Simulation summary

Formula & Symmetry & System & Method & Remark & Average electron effective mass [m0] & experiment \\
\hline
C9H11NO3 & P1 & - & r²SCAN+D3(BJ) & doubtful & 2.61 & - \\
RaSrBiSbO6 & No. 216 & - & r2SCAN & - & 0.33 & - \\
Ge2Bi2Se5 & - & freestanding sheet & mTASK & - & 0.15 & - \\
Cs2BaCd2S4 & No. 12 & - & r2SCAN & - & 0.32 & - \\
Sr2ScIn3O8 & No. 166 & - & HSE06 & - & 0.34 & - \\
MgHgCdTe3 & No. 156 & - & GLLB-SC & - & 0.07 & - \\
ScAl2BN4 & No. 160 & - & PBEsol & doubtful & 2.65 & - \\
alpha-CF4 & - & under 8 GPa & r²SCAN+D3(BJ) & - & 0.65 & - \\
RbKHfCl6 & No. 82 & - & PBEsol & doubtful & 1.95 & - \\
BiBr3 & No. 14 & uniaxial strain ∥ [010]: +1% & r²SCAN+D3(BJ) & - & 0.67 & - \\
NiPS3 & No. 12 & - & r²SCAN+rVV10 & doubtful & 1.76 & - \\
KGaSe2 & I-42d & on the lattice of KInSe2 & vdW-DF3-opt1 & doubtful: it relaxed to a cell whose proportions differ from the given one's by over 8% & 0.27 & - \\
Lu3Cu3SeS5 & No. 157 & [1-100], [11-20] shear strain component = +1.5% & r2SCAN & doubtful & 0.71 & - \\
AgZn2GaTe4 & No. 121 & - & r2SCAN & - & 0.10 & - \\
SrTa2O6 & P-31m & +2.4% biaxial strain in the (10-10) plane & HSE06 & doubtful & 1.46 & - \\
Rh2BiAsS2 & No. 4 & - & vdW-DF-C09 & - & 0.59 & - \\
Y2Si2S7 & C2/m & - & LDA & - & 0.40 & - \\
SrO & No. 221 & under 5 GPa & rSCAN & - & 0.50 & SrO (Fm-3m) at ambient pressure: electron mass = 0.77 m_e (polaron, Hall mobility) \\
CBr2Se4 & No. 33 & uniaxial strain ∥ [010]: +0.75% & r²SCAN+D3(BJ) & doubtful: it relaxed to a cell whose proportions differ from the given one's by over 8% & 0.52 & - \\
PbSrTi2O6 & No. 123 & under 2 GPa & r2SCAN & doubtful & 0.67 & - \\
AgNCO & No. 11 & - & PBEsol+D3(BJ) & doubtful & 1.73 & - \\
Y2HfO5 & No. 63 & - & PBEsol & - & 0.51 & - \\
SrMg2NiF8 & No. 10 & - & r2SCAN & doubtful & 4.32 & - \\
Ca2ZnAsSb & No. 36 & - & PBEsol & doubtful: the gap is so narrow that the bands may be inverted & 0.31 & - \\